thermal ALD of Ir on Ir(111) from Ir(acac)3, then HCOOH, doses: 10 Pa for 2 s then 100 Pa for 10 s, with 5 s purges, acac: acetylacetonate by a mean-field microkinetic model on r²SCAN+rVV10//rev-vdW-DF2 (worse than guessing on published processes) (remark: this model missed its lab check; the model has no sink for the precursor's carbon, so any that stays limits growth; no growth of Ir, with solid C favoured; that may be false, as this functional puts deposition too far uphill) -> net GPC (Ir, 100 °C) 0.00 atoms/nm²